{"compound": "a-SiO2 (4.1 OH/nm²)", "system": "reaction [CH3O3S]* + Ru(tmm)(CO)3 → [CH3O3S]Ru(tmm)(CO)2* + CO (Ru(tmm)(CO)3 = tricarbonyl(trimethylenemethane)ruthenium) at a full inhibitor layer of methanesulfonic acid (bound by MeSO3H + OH* → CH3SO3* + H2O; 3.4 per nm²), less one molecule per cell,, 1.45 nm² cell, gas at 10 Pa", "method": "transition-state theory on ωB97M-V//r2SCAN+rVV10", "remark": "not checked against measurements; an unconfirmed saddle; one patch of a glass that a learned potential made; the slab has a lower form; with estimated vibrations", "log10 of the site-normalized net reaction rate in s⁻¹ at 150 °C, with competing channels neglected": -14.1, "log10 of the site-normalized net reaction rate in s⁻¹ at 250 °C, with competing channels neglected": -11.7, "log10 of the site-normalized net reaction rate in s⁻¹ at 350 °C, with competing channels neglected": -10.1}